Computed values

| Compound | Symmetry | System | Functional | Remark | Result |
|---|---|---|---|---|---|
| K3U2ZrO9 | P3m1 | - | r²SCAN+U | - | atomic volume 15.2 Å³ per atom |
| beta-NiUO4 | - | - | HSE | - | high-frequency relative permittivity 5.06; refraction index 2.25; double refraction 0.330; reflectance R (hν < Eg) 0.148; clamped-ion polarisability 9.98 Å³ per formula unit |
| ZnVSiO5 | P-1 | at 600 K | r²SCAN+U | - | third- to second-order force ratio F3/F2 in percent at classical thermal displacements 21; Γ_4ph as a percentage of Γ_total for heat-carrying phonons 19; 100 × κC/(κP + κC) 35 |
| Cu2ZnSiSe4 | I-4 | holes | r²SCAN+SOC | The undoped crystal's own electrons and holes change the coefficient by 10 μV/K or more up to 10¹⁸ per cm³ at 900 K, and the second set's often at heavier doping and lower temperature too. Those values hang on the gap, and on giving electrons and holes the same relaxation time. r2SCAN usually makes a gap too narrow. HSE06 gives these bands a gap of 1.87 eV | S at carrier concentration 1e+18 cm⁻³ and T = 300 K 556 uV/K; S at carrier concentration 1e+19 cm⁻³ and T = 300 K 363 uV/K; S at carrier concentration 1e+20 cm⁻³ and T = 300 K 194 uV/K; S at carrier concentration 1e+21 cm⁻³ and T = 300 K 78 uV/K |